DFT results

bare W(110) slab, reaction HfCl4 → HfCl3* + Cl* at a full inhibitor layer of hexafluoroacetylacetone (enol) (bound by Hhfac → C5HO2F6* + ½ H2; 2.0 per nm²), less one molecule per cell,, 1.48 nm² cell | r²SCAN+rVV10 | net Bader charge of the reacting W atom at the TS: 0.20 e | net Bader charge of the reacting Hf atom at the TS: 1.85 e | net Bader charge of the reacting Cl atom at the TS: -0.59 e